GaSb (F-43m) at a substitutional C doping level of 2.7×10²⁰ cm⁻³ (Sb-site dopant fraction x = 1.56%), host at its undoped r2SCAN+rVV10 lattice constants, with regularly spaced neutral dopants by DFT-r2SCAN (remark: not checked against measurements) -> Δ(EV − EF) due to SOC for the undoped host with rigid bands at the same hole concentration p 0.139 eV
monoclinic ZrO2 [P21/c], Hf on Zr's site next to N on O's site, charge 0, spin 1/2, on the O site with 3 Zr at a mean 2.09 Å, about C1 symmetry, nucleus: O with 3 Zr at 2.04 to 2.17 Å, 2.79 Å from the atom with the most spin by PBEsol on HSE06 geometries (remark: this charge is never the stable one) -> ¹⁷O Fermi contact term -9.77 MHz, electron–nuclear dipolar coupling constant T for ¹⁷O (A∥ = A_iso + 2T) -7.37 MHz, spin-up minus spin-down electron count in the atom's Voronoi cell 0.047 electrons
SiO2(101) (α-cristobalite, 4.9 single silanols/nm²), band of the Ta-O stretch of OH bonded to Ta (mixed with the bend of OH bonded to Ta; the higher in wavenumber of 2 such; one mode per cell) at the reacting site before the step Ta-O-H* + HfCl4 → Ta-O-HfCl3* + HCl (earlier: TaCl5 binds at O-H and loses Cl as HCl, then H2O replaces the grafted group's Cl with OH, releasing HCl (four times)), 1.6 nm² surface cell by rev-vdW-DF2 (remark: such values missed their lab check in r2SCAN+rVV10) -> wave number (harmonic) 715 cm^-1
bare (110)-oriented NiAl surface, ordered monolayer of the alkyne C10H18 (R-C≡CH → RCC* + ½ H2, R = octyl), grafting density 4.33 molecules/nm², 1 per simulation cell by optB88-vdW on rev-vdW-DF2 geometries (remark: this kind of calculation missed its lab check; such changes were mostly too negative; noisy by about 0.05 eV) -> work function shift ΔΦ on coating -1.36 eV
orthorhombic HfO2 [Pca2_1], titanium–hydrogen complex (Ti_Hf–H_i), charge -2, spin 1/2, about C1 symmetry, nucleus: Ti with 7 O at 2.08 to 2.47 Å, part of the defect and with the most spin by DFT-HSE06 (remark: not checked against measurements; the electron may be partly the host's own) -> nuclear quadrupole coupling constant CQ of ⁴⁷Ti 49.3 MHz, asymmetry parameter η 0.77
amorphous Ga-Zn oxide (Ga:Zn = 1:2), O atom (bonded to 2 Ga and 1 Zn at 1.85 to 2.01 Å), defect-free, quenched sample 4 by r²SCAN with semicore states (remark: such values missed their lab check; a learned potential made the glass) -> ¹⁷O C_Q 4.24 MHz
C-substituted BAs (F-43m, B-site dopant fraction 6.25%, dopant concentration 2.3×10²¹ cm⁻³), periodic dopants in charge state q = 0, undoped lattice parameters from r2SCAN, w/o SOC by TASK on r²SCAN geometries (remark: the same calculation in HSE06 missed its lab check; the band is ill-defined at some k-points; the Fermi level is uncertain) -> Fermi energy referenced to the VBM 1.877 eV
−3.0% biaxially strained clean GaAs(110), neutral P atom on As's site, 1.27 nm² supercell by HSE06-D3(BJ)//r²SCAN+rVV10 (remark: r2SCAN+rVV10 missed its lab check) -> ΔE_seg from layer 6 to the surface layer, negative when the atom prefers the surface layer 0.23 eV, 6th-to-2nd-layer segregation energy, negative when segregation is favoured 0.00 eV, segregation energy from the sixth atomic layer to the third atomic layer, negative if favourable 0.04 eV, layer-6-to-layer-4 segregation energy, negative values favour segregation 0.00 eV
hydrolytic cleavage of Si-O in Si(OH)3-OH facilitated by H2SO4, in water, 3 more waters included explicitly, 1 mol dm⁻³ etchant with its components already associated, proceeds associatively by ωB97M-V/SMD//B3LYP-D4 (remark: this method missed its lab check) -> gas-phase electronic contribution to the activation free energy at 25 °C -99.4 kJ/mol, continuum solvation correction ΔΔG_solv to the free-energy barrier at 25 °C 90.5 kJ/mol, zero-point vibrational energy (ZPVE) contribution to the Gibbs energy of activation at 25 °C 13.8 kJ/mol, ΔH_therm contribution to ΔG‡(25 °C) -3.0 kJ/mol, −TΔS‡ at 25 °C 58.7 kJ/mol
amorphous In-Ga oxide (In:Ga = 1:1), Ga atom (neighbours O at 1.79, 1.83, 1.85 and 1.89 Å; nearest metal In at 2.87 Å), defect-free, quenched sample 5 by LAK ΔSCF on r²SCAN geometries (remark: not checked against measurements; a learned potential made the glass) -> Ga 2p core-level binding energy shift relative to the Ga average in the defect-free film -0.35 eV
NbAs [I41md], free-standing 0.68 nm thick (112) film, 6 atomic layers, unlike faces with the top one Nb-terminated, with 3.2 O atoms/nm² adsorbed in an ordered layer on the top face, 300 K, current along [1-10] by RPBE on rescaled r²SCAN geometries (remark: not checked against measurements; functionals differ widely on its moments; another spin state competes) -> ballistic conductance per unit width at E − EF = -0.2 eV 1.10 G₀/nm, ballistic conductance per unit width at E − EF = -0.1 eV 1.39 G₀/nm, ballistic conductance per unit width at E − EF = +0.1 eV 2.05 G₀/nm, ballistic conductance per unit width at E − EF = +0.2 eV 2.29 G₀/nm
non-crystalline Ga-Zn oxide of metal composition Ga:Zn = 1:5, O atom (bonded to 3 Zn; 3.95 Å from the defect) at interstitial H (charge +1; as a hydroxyl; nearest metals Zn at 2.6 Å, Zn at 2.6 Å, Zn at 2.7 Å, Zn at 3.1 Å and Ga at 3.4 Å) by DFT-r2SCAN (remark: such values missed their lab check; a learned potential made the glass; includes a lasting rearrangement of the glass) -> ¹⁷O C_Q 4.83 MHz, electric field gradient asymmetry parameter 0.37
Si2N2O [Cmc21], C on N's site next to N on O's site, charge -1, spin 1/2, about C1 symmetry, nucleus: Si with 1 O at 1.63 Å, 2 N at 1.72 to 1.74 Å and 1 C at 1.79 Å, 1.79 Å from the atom with the most spin by DD-PBE0 on HSE06 geometries -> spin-up minus spin-down electron count in the atom's Voronoi cell 0.021 electrons
−3.0% biaxially strained clean GaAs(110), reaction AsH3(g) → AsH2* + H* (dissociative adsorption; AsH2 goes to the Ga atom and H to the As atom) at two bonded surface atoms (bare Ga and bare As), 1.27 nm² supercell by transition-state theory on RPBE//r²SCAN+rVV10 (remark: r2SCAN+rVV10 missed its lab check on barriers) -> decadic logarithm of the rate per available site in 1/s, from the gas phase over the barrier, at 1 Torr and 400 °C -5.7, decadic logarithm of the rate per available site in 1/s, from the gas phase over the barrier, at 1 Torr and 550 °C -4.1, decadic logarithm of the rate per available site in 1/s, from the gas phase over the barrier, at 1 Torr and 700 °C -3.0
amorphous In-Ga-Zn-O (In:Ga:Zn = 2:3:1), O atom (bonded to 2 In and 2 Ga; 2.73 Å from the defect) at interstitial H (charge -1; as H on metal; nearest metals Ga at 1.5 Å, Ga at 2.4 Å, Ga at 2.8 Å, Ga at 3.1 Å and Ga at 3.3 Å) by HSE06 on r²SCAN geometries (remark: such values missed their lab check; a learned potential made the glass; usually not the lowest form at this charge; includes a lasting rearrangement of the glass) -> ¹⁷O C_Q 1.67 MHz
non-crystalline In-Ga oxide of metal composition In:Ga = 1:2, Ga atom (bonded to 4 O; 3.85 Å from the defect) at an O vacancy (charge +2; the missing O was bonded to 3 In and 1 Ga; nearest metals Ga at 2.3 Å, In at 2.3 Å, In at 2.4 Å, In at 2.7 Å and Ga at 2.9 Å) by LAK on r²SCAN geometries (remark: such values missed their lab check; a learned potential made the glass) -> C_Q(⁷¹Ga) -26.5 MHz
bare (10-10)-oriented AlN surface, ordered monolayer of the thiol C11H24OS (R-SH → RS* + H*, R = 11-hydroxyundecyl, H* on a surface anion), grafting density 4.32 molecules/nm², 2 per simulation cell by BEEF-vdW on rev-vdW-DF2 geometries (remark: this kind of calculation missed its lab check; such changes were mostly too negative) -> ΔWF upon coating (vacuum-level offset, band bending not included) -0.24 eV
hydroxylated α-Al2O3(0001) (15.3 bridging OH/nm²), band of the Al-O stretch of OH bonded to two Al (mixed with the Al-O stretch of OH bonded to two Al and Ti; the lower in wavenumber of 2 such; one mode per cell) at the reacting site after the step O-SiMe3* + TiCl4 → O-TiCl3* + SiMe3Cl (earlier: SiMe3(NMe2) binds at O-H and loses NMe2 as HNMe2), 1.4 nm² surface cell by r²SCAN+rVV10 (remark: not checked against measurements; the product may have lower forms; less sure, as it couples to atoms that were held) -> out-of-plane IR intensity per cell 0.4 km/mol
slab model of the orthorhombic Pca21 Hf0.5Zr0.5O2 (101) surface (free-standing, 4 cation layers), polar along c, Hf and Zr ordered in alternate layers, positive face carrying 1 extra OH⁻ and negative face 1 extra H⁺ per 37 Å² by r²SCAN+rVV10 (remark: not checked against measurements; sensitive to the arrangement of H; the k-mesh can miss a band edge) -> electron affinity χ of the positively poled surface, referenced to the bulk conduction band minimum 1.89 eV
Ni solute at the fcc Rh Σ7 (321)[-111] STGB, on Rh sites, solute coverage 3.7 atoms/nm² by PBEsol + Landauer transport (remark: the same calculation in r2SCAN missed its lab check on pure metals' clean boundaries; what a magnetic solute adds depends strongly on the functional; the functionals differ on the solute's moment; may not be converged; its magnetic state is unsure) -> specific resistance for spin-up electrons 0.917 fΩ m², spin-resolved specific resistance (spin down) 0.917 fΩ m²
tetragonal ordered Mg0.5Zn0.5Se [P-4m2], potassium dopant on a zinc site, alloy with an ordered atomic arrangement by DD-RSH-CAM (remark: a lower state may be missing; a charge may not be stable; this method missed its lab check) -> E(+1/0) - E_VBM 0.85 eV, E_CBM - E(+1/0) 2.90 eV, E(0/−1) - E_VBM 0.87 eV, E_CBM - E(0/−1) 2.88 eV
fourth transition state in the aqueous cleavage of the Si-O bond of SiF3-OZr(OH)3 (a cluster model of a silicate of Zr) by OH⁻, 3 further explicit waters, etchant at 1 mol/L, associative path; at this point: Si-O breaks by B3LYP-D4/C-PCM -> distance between the central Si and the leaving O 2.934 Å, imaginary frequency magnitude 89 cm^-1
the aqueous conversion of [VF(OH)2(H2O)3] (octahedral, triplet) to [VF(OH)2(H2O)2] (trigonal bipyramidal, triplet), balanced by liquid water by LC-ωPBE-D3(BJ)/SMD//B3LYP-D4 with no outer waters (remark: not checked against measurements) -> standard-state Gibbs free energy change (25 °C) -10.7 kJ/mol
MoBr2* + H* → MoBr* + HBr* on the Si-terminated (10-11) surface of hexagonal MoSi2 by harmonic transition-state theory on r²SCAN+rVV10//rev-vdW-DF2 (remark: the same calculation in rev-vdW-DF2 missed its lab check on barriers) -> log10 of the forward rate constant in site⁻¹ s⁻¹ at 200 °C and unit coverages -2.6, log10 of the forward rate constant in site⁻¹ s⁻¹ at 300 °C and unit coverages 0.2, log10 of the forward rate constant in site⁻¹ s⁻¹ at 400 °C and unit coverages 2.1, log10(k_rev/s⁻¹) at 300 °C, per site at unit coverages 11.9